Simulation summary

formula & symmetry & theory & result \\
\hline
FePt4ZnGa2 & P4/mmm, #123 & DFT-r2SCAN & Fe-3d N(E_F) per eV per Fe atom 0.46; Pt-5d N(E_F) per eV per Pt atom 0.19; Zn-3d N(E_F) per eV per Zn atom 0.007; Ga-4s N(E_F) per eV per Ga atom 0.047; Ga-4p N(E_F) per eV per Ga atom 0.24 \\
FeRh2 & P-3m1, #164 & DFT-r2SCAN & ΔH_f -0.05 eV/atom \\